Simulation summary

amorphous InGaZnO4 with 6.9 OH per nm², surface Ga atom (bonded to 4 O, and to O of the adsorbate; 2.2 Å below the adsorbate-free surface's top heavy atom) beside the adsorbed product of the step O-InCl2* + H2O → O-InCl(OH)* + HCl (earlier: InCl3 monomer binds at O-H and loses Cl as HCl), coverage 0.86 per nm²; r2SCAN ΔSCF on r2SCAN+rVV10 geometries (remark: its lab check passed, but had no case like this; one small patch, and a learned potential made the glass; the surface is metastable, as it has a lower form; its calibration, in a metal, may not carry over; the product may have lower forms); EB(Ga 2p3/2) (adsorbate-free surface E_vac = 0, calibrated to one experimental line): 1121.73 eV
In-adatom-stabilized clean InN(0001)-(2×2) surface, neutral P atom on N's site, 1.30 nm² simulation cell; r2SCAN+rVV10 (remark: its electronic state is in doubt); mean distance from P in the second atomic layer to its bonded host neighbours: 2.51 Å
heavily tellurium-doped GaP (F-43m, 1.5×10²¹ dopant atoms/cm³ on 6.25% of the phosphorus sites), periodically repeated neutral dopants, lattice constants fixed at the undoped r2SCAN values, no SOC; TASK on r2SCAN geometries (remark: the same calculation in HSE06 missed its lab check; the sampled k-points may miss some valleys); height of the Fermi level above the valence band top: 2.620 eV; electron conductivity effective mass: 0.389 m0; ħω_p: 2.34 eV
transition state of the gas-phase protolysis Ru(MeCp)2 + N2H4 → Ru(NH2NH)(MeCp) + MeCpH, singlet path; MeCpH: 1-methylcyclopentadiene; ωB97X-D3(BJ); magnitude of ν_imag: 1544 cm⁻¹; overall charge on the first reactant's atoms by Hirshfeld (stockholder) partitioning: -0.15 e
reaction Ti(CH3CH(CH3)O)4* + H* → Ti(CH3CH(CH3)O)3* + CH3CH(CH3)OH* on Si-terminated C54-TiSi2(111) precovered with 13.2 H per nm², periodic surface cell of 1.82 square nanometres; optB88-vdW//rev-vdW-DF2 (remark: the same calculation in rev-vdW-DF2 missed its lab check on clean surfaces' barriers; the surface itself rearranges; the layer rearranges into a lower form than its reference; the layer has a lower arrangement that the search missed; the layer rearranges into a higher form than its reference, and a lower one may exist; the search may have missed a lower arrangement of the layer; may include a further rebuilding of the surface; the barrier may be too low, as DFT didn't follow the whole path); activation barrier from reactants adsorbed at infinite separation: 1.76 eV
CaF2 (space group Fm-3m), interstitial Pd, in the growth that favours it most, with chemical potentials relative to the elements of 0 eV for Pd; r2SCAN with HSE06 band edges (remark: a lower state may be missing; not checked against measurements); defect formation energy at the valence band maximum (q = +1): -0.39 eV; defect formation energy at the valence band maximum (q = 0): 4.74 eV; defect formation energy at the valence band maximum (q = -1): 12.62 eV; defect formation energy at the valence band maximum (q = -2): 20.14 eV; formation energy (EF = Eg/2): 4.33 eV
HZO (space group Pc, no. 7), lanthanum–carbon complex (La_{Zr}–C_{O}), chemically ordered alloy, most stable configuration at every charge state; HSE06 hybrid DFT (remark: not checked against measurements); ΔE^f (q = -1, EF = Ev, hydrostatic, ΔV/V0 = -1.5%): 337 meV; ΔE^f (q = -1, EF = Ev, hydrostatic, ΔV/V0 = +1.5%): -317 meV; E_form(ε_biax = -2%) − E_form(ε_biax = 0), (001) plane, q = -1, EF = EV: 404 meV; E_form(ε_biax = +2%) − E_form(ε_biax = 0), (001) plane, q = -1, EF = EV: -350 meV; ΔEf (q = -1, EF = E_VBM) at -1% strain under uniaxial stress along [100]: 92 meV; ΔEf (q = -1, EF = E_VBM) at +1% strain under uniaxial stress along [100]: -86 meV
intermediate 1 for oxidative attack of H2O2 on the In-P bond of In(OH)2(H2O)-PH2 (InP model cluster) in aqueous solution, 1 further explicit water, etchant at 1 mol/L, multistep oxidation; at this point: with the bond whole and no new group other than water on the metal after the oxidant has split; ωB97M-V/SMD//B3LYP-D4; Wiberg bond order (WBO) of the indium–phosphorus bond to the leaving group: 0.72; IAO net charge q(In) of the central atom: 1.41 e; IAO atomic charge on the departing P atom: 0.89 e